Crystal & Symmetry & Case & Theory & Remark & Result \\
\hline
Ca2GaNbO6 & C2/m & electrons & HSE06 with spin–orbit coupling & - & peak relaxation-time-normalized power factor at 300 K 9.8 ×10¹⁰ W/(m K² s); peak relaxation-time-normalized power factor at 600 K 26 ×10¹⁰ W/(m K² s); peak relaxation-time-normalized power factor at 900 K 34 ×10¹⁰ W/(m K² s) \\
Fr2O5Ti2 & C2/m & evaluated at temperature T = 600 K & r2SCAN+U & - & median mean free path (MFP) of heat-conducting phonons 2.4 nm; median phonon group velocity (heat-carrying modes) 2.0 km s⁻¹; median phonon lifetime (heat-carrying modes) 2.3 ps \\
SrIr2Ge2 & I4/mmm & - & HSE06 with spin–orbit coupling & - & undoped Seebeck coefficient α at 300 K (scattering rate ∝ DOS) 0 μV/K; undoped Seebeck coefficient α at 600 K (scattering rate ∝ DOS) 0 μV/K; undoped Seebeck coefficient α at 900 K (scattering rate ∝ DOS) -1 μV/K \\
Mg3TiNi2 & Fd-3m & - & r²SCAN & - & superconducting Tc (mu* = 0.10) 0.00 K; superconducting Tc (mu* = 0.16) 0.00 K \\
HfTi2Ni3PdAs4 & Pm & holes & r2SCAN with spin–orbit coupling & The undoped crystal's own electrons and holes change the coefficient by 10 μV/K or more up to 10²⁰ per cm³ at 300 K, up to 10²¹ at 600 K and up to 10²¹ at 900 K, and the second set's often at heavier doping and lower temperature too. Those values, of which some even have their sign reversed, hang on the overlap, and on giving electrons and holes the same relaxation time. r2SCAN can close a real gap. HSE06 gives these bands no gap & peak relaxation-time-normalized power factor at 300 K 4.8 ×10¹⁰ W/(m K² s); peak relaxation-time-normalized power factor at 600 K 4.4 ×10¹⁰ W/(m K² s); peak relaxation-time-normalized power factor at 900 K 2.0 ×10¹⁰ W/(m K² s) \\
clinosafflorite (As2Co) & - & electrons & HSE06 with spin–orbit coupling & - & Seebeck coefficient S at T = 600 K and doping concentration 1e+18 cm⁻³ 9 μV/K; Seebeck coefficient S at T = 600 K and doping concentration 1e+19 cm⁻³ -277 μV/K; Seebeck coefficient S at T = 600 K and doping concentration 1e+20 cm⁻³ -294 μV/K; Seebeck coefficient S at T = 600 K and doping concentration 1e+21 cm⁻³ -134 μV/K \\
HfSn(PO4)2 & C2/m & holes & HSE06 with spin–orbit coupling & - & peak relaxation-time-normalized power factor at 300 K 11 ×10¹⁰ W/(m K² s); peak relaxation-time-normalized power factor at 600 K 21 ×10¹⁰ W/(m K² s); peak relaxation-time-normalized power factor at 900 K 23 ×10¹⁰ W/(m K² s) \\
P5Sb & Cm & - & r2SCAN and r2SCAN+rVV10 & - & highest LO frequency of the IR-active modes 458 1/cm \\
SrCu2SnSe4 & I222 & - & HSE06 & - & high-frequency dielectric constant 6.98; refractive index n 2.64; optical anisotropy Δn 0.311; reflectivity below the band gap 0.203; clamped-ion polarisability 31.7 Å³ per formula unit \\
BiCa4OSb & I4mm & - & r2SCAN+rVV10 and r2SCAN & - & peak electromechanical coupling k² of the shear thickness mode 8.4 %; highest transverse thin-film piezoelectric coefficient e_31,f 0.66 C/m2; maximum energy harvesting figure of merit 2.2 GPa \\
BaSrMgBi2 & Cmc21 & at 600 K & r2SCAN+rVV10 & - & percentage ratio of third-order to harmonic forces under classical thermal sampling 27; four-phonon percentage of the total scattering rate of heat-carrying phonons 19; off-diagonal contribution to lattice thermal conductivity in percent 12 \\
LaTe3 & Cmcm & - & PBEsol with spin–orbit coupling & - & λ 0.49; Σλ_ν/λ for the three lowest phonon branches (ν = 1–3) 18 %; critical temperature for superconductivity 0.70 K; anisotropic superconducting transition temperature 0.83 K; critical temperature T_c estimated with McMillan's equation 0.77 K; critical temperature T_c estimated with the Allen–Dynes equation 0.78 K \\
CrGaS3 & C2/c & - & r²SCAN & - & average frequency weighted by the Ga partial VDOS 181 1/cm; average frequency weighted by the Cr partial VDOS 233 1/cm; average frequency weighted by the S partial VDOS 267 1/cm \\
BaSe4Sm2 & Pnma & - & r2SCAN and r2SCAN+rVV10 & - & high-frequency dielectric constant 6.37; phonon contribution to the static permittivity 9.23; refractive index n 2.52; optical anisotropy Δn 0.083; reflectivity below the band gap 0.187; clamped-ion polarisability 31.9 Å³ per formula unit \\
KAuS & Cmcm & - & r2SCAN and r2SCAN+rVV10 & - & high-frequency dielectric constant 4.55; phonon contribution to the static permittivity 3.66; refractive index n 2.13; optical anisotropy Δn 0.530; reflectivity below the band gap 0.131; clamped-ion polarisability 10.2 Å³ per formula unit \\
K3SbS4 & Cmc21 & electrons & r2SCAN with spin–orbit coupling & - & Seebeck coefficient S at T = 300 K and doping concentration 1e+18 cm⁻³ -541 μV/K; Seebeck coefficient S at T = 300 K and doping concentration 1e+19 cm⁻³ -344 μV/K; Seebeck coefficient S at T = 300 K and doping concentration 1e+20 cm⁻³ -163 μV/K; Seebeck coefficient S at T = 300 K and doping concentration 1e+21 cm⁻³ -48 μV/K \\
MgO2 & Pa-3 & - & r²SCAN & - & high-frequency dielectric constant 2.85; phonon contribution to the static permittivity 3.43; refractive index n 1.69; optical anisotropy Δn 0.000; reflectivity below the band gap 0.065; clamped-ion polarisability 2.57 Å³ per formula unit \\
HP2-S2Si & P2_1/c & evaluated at temperature T = 600 K & r²SCAN & - & median mean free path (MFP) of heat-conducting phonons 18 nm; median phonon group velocity (heat-carrying modes) 2.3 km s⁻¹; median phonon lifetime (heat-carrying modes) 7.3 ps \\
SrFeRuO6 & P312 & - & r2SCAN+U and HSE06 & - & ε_s 18 \\
CaO2 & Pna21 & - & r²SCAN & signs depend on the cell's orientation & second-order non-linear optical coefficient d33 5.93 pm/V; second-order non-linear optical coefficient d31 1.46 pm/V; second-order non-linear optical coefficient d32 1.24 pm/V \\
Cu4HfS4 & I-42m & - & r²SCAN & - & longitudinal piezoelectric e constant maximised over direction 0.05 C/m2; maximum longitudinal piezoelectric coefficient d_33* 0.5 pC/N; highest shear-mode piezoelectric charge coefficient 2.6 pC/N; magnitude of the hydrostatic piezoelectric coefficient d_h 0.0 pC/N; longitudinal piezoelectric g constant maximised over direction 6.6 mV m/N; largest squared thickness coupling factor 0.0 % \\
Al3NO3 & Pnma & - & r²SCAN & - & isochoric specific heat capacity (298 K) 0.770 J/(g K) \\
HfO4Sn & I4_1md & - & r²SCAN & - & C11 436 GPa; C12 21.5 GPa; C13 157 GPa; C33 434 GPa; C44 104 GPa; C66 41.4 GPa \\
MgZrIrIn & F-43m & at 600 K & r²SCAN & - & 50% quantile of the κ_L-weighted phonon frequency distribution 58 1/cm; 90% quantile of the κ_L-weighted phonon frequency distribution 123 1/cm \\
AgZn3GaS5 & P1 & holes & r2SCAN with spin–orbit coupling & - & Seebeck coefficient S at T = 900 K and doping concentration 1e+18 cm⁻³ 739 μV/K; Seebeck coefficient S at T = 900 K and doping concentration 1e+19 cm⁻³ 541 μV/K; Seebeck coefficient S at T = 900 K and doping concentration 1e+20 cm⁻³ 344 μV/K; Seebeck coefficient S at T = 900 K and doping concentration 1e+21 cm⁻³ 154 μV/K \\
Ca2Rh5B4 & Fmmm & - & r²SCAN & - & mean on-site force constant Φ_ii of Ca 75 N/m; mean on-site force constant Φ_ii of Rh 239 N/m; mean on-site force constant Φ_ii of B 156 N/m \\
F8MoV2 & C2/m & - & r2SCAN+U & - & first moment of the normalized phonon density of states 285 1/cm; Debye temperature from the mean phonon frequency 546 K; largest gap in the phonon spectrum 49 1/cm; zero-point energy 52.9 meV/atom; isochoric specific heat capacity (298 K) 0.658 J/(g K) \\
AgNO5Te & Pbcn & - & r²SCAN & - & highest LO frequency of the IR-active modes 1412 1/cm \\
CuGaSeTe & R3m & evaluated at temperature T = 300 K & r2SCAN+rVV10 & - & percentage ratio of third-order to harmonic forces under classical thermal sampling 23; four-phonon percentage of the total scattering rate of heat-carrying phonons 13; off-diagonal contribution to lattice thermal conductivity in percent 1 \\
BaFe2O14P4 & P-1 & evaluated at temperature T = 300 K & r2SCAN+U & - & percentage ratio of third-order to harmonic forces under classical thermal sampling 13; four-phonon percentage of the total scattering rate of heat-carrying phonons 7; off-diagonal contribution to lattice thermal conductivity in percent 9 \\
Ga4O8Sn & C2/m & evaluated at temperature T = 600 K & r²SCAN & - & median speed of heat-carrying phonons along the lowest-κ direction 2.5 km s⁻¹; median lifetime of heat-carrying phonons along the direction of lowest thermal conductivity 9.5 ps \\
LiO2Sc & I4_1/amd & - & r²SCAN & - & Li–O nearest-neighbor distance 2.10 Å; Sc–O nearest-neighbor distance 2.10 Å \\